Computed values

r2SCAN+rVV10 predicts that a t-Hf0.5Zr0.5O2 (101) slab in vacuum (P42/nmc, 5 cation layers) (indexed on a 3.6 × 3.6 × 5.2 Å cell, Hf and Zr in alternate planes, with 5 H2O taken up on each face per 45 Å² cell) (remark: not checked against measurements; some molecules are loosely bound and turn easily; sensitive to the arrangement of H) has a mean d(cation–OH) for OH bonded to 2 cations on the face with higher E_vac of 2.19 Å, an average Bader charge of OH bonded to 2 cations on the surface with the higher vacuum level of -0.71 e, a mean d(cation–OH) for OH bonded to 3 cations on the face with higher E_vac of 2.32 Å, an average Bader charge of OH bonded to 3 cations on the surface with the higher vacuum level of -0.71 e, a mean Bader charge of H2O bound to no cations (at the face with the higher vacuum level) of 0.00 e and a mean d(cation–H2O) for H2O bonded to 1 cation on the face with higher E_vac of 2.49 Å. r2SCAN+rVV10 predicts that a free-standing (010) film of 6 cation layers cut from polar orthorhombic (Pca21) ZrO2 (polar axis c, with 1 HCl taken up on each face per 27 Å² cell) (remark: not checked against measurements) has a mean surface M–(μ_2-OH) distance of 2.13 Å and a ⟨q_Bader⟩ of μ_2-OH at the surface of -0.68 e. r2SCAN+rVV10 gives a substrate-free HfO2 film 6 cation layers thick, cut parallel to the (100) plane of the antipolar Pbca crystal (indexed on a 10.0 × 5.2 × 5.0 Å cell, with 1 HF taken up on each face per 26 Å² cell) (remark: not checked against measurements) a mean surface M–(μ_2-OH) distance of 2.09 Å and a ⟨q_Bader⟩ of μ_2-OH at the surface of -0.64 e.